{"formula": "Pd₃PtGeSi₃", "sg": "Pm, monoclinic", "xc": "PBEsol", "density of states within about 0.4 eV of the Fermi energy [states/eV per atom]": 0.264, "enthalpy of mixing ΔH_mix from the Pm end members Pt₄GeSi₃ and Pd₄GeSi₃ [meV atom⁻¹]": -7.356}
{"formula": "rock-salt HfC", "sg": "Fm3̄m, cubic", "xc": "PBE", "density of states within about 0.4 eV of the Fermi energy [states/eV per atom]": 0.147, "polarization-averaged intraband plasma energy [eV]": 3.529, "ρ × λ (directional average) [10⁻¹⁶ Ω m²]": 27.44}
{"formula": "L12 Ni3Mn", "sg": "Pm-3m", "case": "Al substituting for Mn, 1 in 8", "xc": "PBEsol", "density of states within about 0.4 eV of the Fermi energy [states/eV per atom]": 1.010, "spin polarization near EF [%]": 10.98, "cell spin magnetic moment [μB]": 32.4, "largest local magnetic moment (spin contribution) [μB]": 3.088}
{"formula": "barringerite (Fe₂P)", "case": "Ni-for-Fe substitution (15-fold site), 8.33% Ni doping", "xc": "PBEsol", "density of states within about 0.4 eV of the Fermi energy [states/eV per atom]": 0.902, "spin polarization near EF [%]": -39.22, "cell spin magnetic moment [μB]": 15.15, "largest local magnetic moment (spin contribution) [μB]": 2.143}
{"formula": "ordered Ga₀.₅Al₀.₅Bi", "sg": "P3m1, trigonal", "case": "Si-for-Ga substitution, 25% Si-doped, under +2% (0001) epitaxial strain", "xc": "PBEsol", "density of states within about 0.4 eV of the Fermi energy [states/eV per atom]": 0.208}
{"formula": "Ag₂CuSn", "sg": "Pmm2, orthorhombic", "case": "Au-for-Ag substitution (site 1 of 3), 25% Au doping", "xc": "PBE", "density of states within about 0.4 eV of the Fermi energy [states/eV per atom]": 0.285}
{"formula": "VMo3N4", "sg": "P-3m1", "case": "F substituting for N (next to 6 Mo), under -1% of biaxial strain in the (0001) plane, 25% F", "xc": "PBEsol", "density of states within about 0.4 eV of the Fermi energy [states/eV per atom]": 0.498}
{"formula": "SnSi5C3Ge3", "sg": "P3m1", "xc": "WC", "density of states within about 0.4 eV of the Fermi energy [states/eV per atom]": 0.128}
{"formula": "AuCu3-type YIn3", "sg": "Pm-3m", "case": "neutral Y vacancy, 32-atom cell", "xc": "PBEsol", "density of states within about 0.4 eV of the Fermi energy [states/eV per atom]": 0.474}
{"formula": "BaPbGe2O6", "sg": "P4/mmm", "xc": "PBEsol", "density of states within about 0.4 eV of the Fermi energy [states/eV per atom]": 0.035}
{"formula": "MoCSi", "sg": "I4mm", "xc": "PBEsol", "density of states within about 0.4 eV of the Fermi energy [states/eV per atom]": 0.405}
{"formula": "HfTiSe2Te2", "sg": "P3m1", "case": "neutral Ti-on-Hf antisite, 24-atom cell", "xc": "PBE+D3(BJ)", "remark": "doubtful", "density of states within about 0.4 eV of the Fermi energy [states/eV per atom]": 0.362}
{"formula": "Ti₃Mo₃C₄Si₂", "sg": "P3m1, trigonal", "case": "Hf-for-Mo substitution (site 2 of 3), 11.1% Hf doping", "xc": "PBEsol", "density of states within about 0.4 eV of the Fermi energy [states/eV per atom]": 0.467}
{"formula": "Sr₃VRuO₇", "sg": "I4mm, tetragonal", "case": "neutral interstitial H, periodic cell with 24 atoms", "xc": "vdW-DF-C09", "density of states within about 0.4 eV of the Fermi energy [states/eV per atom]": 0.364, "spin polarization near EF [%]": 2.88, "cell spin magnetic moment [μB]": 1.292, "largest local magnetic moment (spin contribution) [μB]": 0.432}
{"formula": "AlB₃P₂Sb₂", "sg": "Cmm2, orthorhombic", "xc": "r²SCAN+D4", "density of states within about 0.4 eV of the Fermi energy [states/eV per atom]": 0.038}
{"formula": "ScCu₂", "sg": "I4/mmm, tetragonal", "case": "Pt-for-Cu substitution, 1 out of 18", "xc": "r²SCAN", "density of states within about 0.4 eV of the Fermi energy [states/eV per atom]": 0.381}
{"formula": "zinc-blende Sn₀.₅Ge₀.₅", "xc": "PBE", "remark": "doubtful", "density of states within about 0.4 eV of the Fermi energy [states/eV per atom]": 0.079}
{"formula": "Mg₂Mo₃O₈", "sg": "P6₃mc, hexagonal", "case": "F-for-O substitution (next to 1 Mg and 3 Mo), 1 out of 16", "xc": "PBEsol", "remark": "doubtful: the cells may differ in a second way, such as a distortion that only some of them made, so their differences needn't come from the stated change", "density of states within about 0.4 eV of the Fermi energy [states/eV per atom]": 0.183}
{"formula": "Hg₂AsI", "sg": "R3m, rhombohedral", "xc": "PBEsol+D3", "density of states within about 0.4 eV of the Fermi energy [states/eV per atom]": 0.108}
{"formula": "Ti₂CN", "sg": "I4₁/amd, tetragonal", "case": "O-for-N substitution, 1 out of 8", "xc": "r²SCAN", "density of states within about 0.4 eV of the Fermi energy [states/eV per atom]": 0.296}
{"formula": "Zr2Hf2CN3", "sg": "I4/mmm", "xc": "PBEsol", "density of states within about 0.4 eV of the Fermi energy [states/eV per atom]": 0.270, "enthalpy of mixing ΔH_mix from the P4/mmm end members ZrHfN₂ and ZrHfC₂ [meV atom⁻¹]": -31.72}
{"formula": "E-phase TiNiSi", "xc": "PBE", "density of states within about 0.4 eV of the Fermi energy [states/eV per atom]": 0.561}
{"formula": "Ti2AlN", "sg": "P63/mmc", "case": "Pb substituting for Al, 1 in 8", "xc": "PBE", "density of states within about 0.4 eV of the Fermi energy [states/eV per atom]": 0.464}
{"formula": "CSi₃", "sg": "P3m1, trigonal", "case": "neutral interstitial C, periodic cell with 36 atoms", "xc": "r²SCAN", "density of states within about 0.4 eV of the Fermi energy [states/eV per atom]": 0.162}